Calculated properties

With WC, we obtain for Au4 Pd1 Sn3 (space group Pmm2, No. 25) (remark: doubtful: it includes the strain energy of another functional's geometry) an enthalpy of formation of -0.12 eV/atom. Calculations on In4 P3 Sb1 (space group R3m, No. 160) (on the lattice of In4As3Sb) with r2SCAN yield an average nearest-neighbor distance of 2.645 Å and a mean bond length between the P site and its 4 nearest neighbours of 2.656 Å. Calculations on Cd2 Hg1 Se3 (space group Cc, No. 9) (-0.75% biaxial strain in the (001) plane) with HSE06 yield a calculated smallest valence-to-conduction band gap at the same k-point of 0.937 eV, an E_strain of 1.044 meV per atom and a half-trace of the in-plane stress tensor (compression negative) of -0.667 GPa. With HISS+SOC, we obtain for Ti4CuAg (space group Cmmm) a DOS near E_F (about ±0.2 eV) of 0.302 states/eV per atom. Calculations on Ga2 Ge1 S1 (space group I-42d, No. 122) with PBEsol yield a C44 of 44.45 GPa, a Hill-averaged Poisson ratio of 0.265, a longitudinal wave velocity of the polycrystalline aggregate of 4.837 km/s, a transverse elastic wave velocity in the polycrystal of 2.736 km/s and a Θ_D (elastic) of 323.8 K. Calculations on Al4 Ge1 Lu2 Si1 Zn2 (space group Amm2, No. 38) (on the lattice of La2Zn2Al4SiGe) with r2SCAN yield a DOS near E_F (about ±0.2 eV) of 0.499 states/eV per atom. Calculations on I2 K1 Tl1 (space group R3m, No. 160) with HSE06 yield a Θ_D (elastic) of 101.1 K. With OFR2, we obtain for Al4 Cu2 Pt1 (space group Cmmm, No. 65) a volume per atom of 14.4 A^3/atom.